Si(100)-(2×1):H with one H per dimer atom, reaction Si-H* + hexyne → Si-(hexyne·H)* (hexyne = 3-hexyne), supercell area 1.18 nm², p_gas = 10 Pa / transition-state theory on ωB97M-V//r2SCAN+rVV10 (remark: r2SCAN+rVV10 missed its lab check on sticking probabilities; a higher saddle may lie on the way; an unconfirmed saddle) / log10(r_net / s⁻¹) per site at 150 °C, competing reactions neglected -17.6 / log10(r_net / s⁻¹) per site at 250 °C, competing reactions neglected -14.4 / log10(r_net / s⁻¹) per site at 350 °C, competing reactions neglected -12.2 / log10(r_net / s⁻¹) per site at 450 °C, competing reactions neglected -10.6